ScB7N8 (Cm), +2% uniaxial strain along [010] by PBE+D3(BJ) => length of lattice vector a 14.61 Å, cell parameter along the b axis 2.621 Å, unit-cell edge length c 8.626 Å, D_calc 2.535 g/cm^3, average nearest-neighbor distance 1.482 Å, distance from boron to the closest atom in its first coordination shell 1.389 Å
Li2BiNbO6 (R3), -1.5% biaxial strain in the (0001) plane, other dimensions held by PBEsol => ΔE vs. the undeformed cell 4.708 meV atom⁻¹, mean in-plane stress (negative in compression) -4.114 GPa
Cd2SeTe (R-3m) by WC => DOS within ~0.2 eV of EF 0.324 states/eV per atom, average electron speed at the Fermi level 4.689 10⁵ m/s
CdZnSnO4 (cadmium zinc tin oxide) (Imma, #74), -1.6% biaxial strain in the (010) plane by PBEsol => length of lattice vector a 6.073 Å, cell parameter along the b axis 6.502 Å, unit-cell edge length c 8.924 Å, D_calc 6.795 g/cm^3, average nearest-neighbor distance 2.039 Å, distance from oxygen to the closest atom in its first coordination shell 1.965 Å
Ca2SnSb (calcium tin antimonide) (Amm2, #38) by LDA => average volume per atom 27.9 Å³/atom
ZrTi3Ge4Si4 (C2, #5), -0.5% uniaxial strain along [001] by r2SCAN => DOS within ~0.4 eV of EF 0.337 states/eV per atom, ΔE vs. the undeformed cell 0.406 meV atom⁻¹, stress along the uniaxial loading direction (positive for tension) -1.579 GPa
AlN (Fm-3m), -4.5% biaxial strain in the (110) plane by MEAM (force field) => ΔE vs. the undeformed cell 87.17 meV atom⁻¹, mean in-plane stress (negative in compression) -40.89 GPa
HfSn2SiO8 (Cmm2, #35) by SevenNet-l3i5+D3(BJ) (machine-learned potential) => ΔEf -2.37 eV atom⁻¹
B1 MgS, +3% biaxial strain in the (001) plane, other dimensions held by MACE-MPA-0 (machine-learned potential) => ΔE vs. the undeformed cell 15.79 meV atom⁻¹, mean in-plane stress (negative in compression) 4.398 GPa
Ga2Al2N3As (P3m1, #156), -2% uniaxial strain along [11-20] by r2SCAN+rVV10 => DOS within ~0.2 eV of EF 0.152 states/eV per atom
YScN2 (yttrium scandium nitride) (P4/mmm, #123) by WC (remark: without LO-TO splitting) => highest optical phonon frequency at Γ 526 cm^-1
Hg2SeTe (P2) by HSE06@PBE => computed electronic band gap 0.82 eV